crystal; space group; method; result
Cl4 Ga1 Mo1 O1; C2; LDA; calculated energy gap 0.00 eV
S5 Se1 V2 Zr1; Cm; rVV10; "mean density of states in a window of roughly ±0.2 eV centred on EF 0.454 states/eV per atom; DOS spin polarization near EF 75.33 %; Hill shear modulus 22.42 GPa; VRH-averaged elastic modulus E 56.44 GPa; largest on-site spin moment 1.000 μ_B; VRH Poisson's ratio 0.259"